First-principles data

ordered FeSe₀.₅Te₀.₅ (P4/nmm, No. 129), +3% uniaxial strain along [110], other dimensions held / PBE+D3(BJ) / mean distance to the nearest neighbour: 2.436 Å / shortest distance from Fe to its first shell of neighbours: 2.394 Å / longest distance from Fe to its first shell of neighbours: 2.586 Å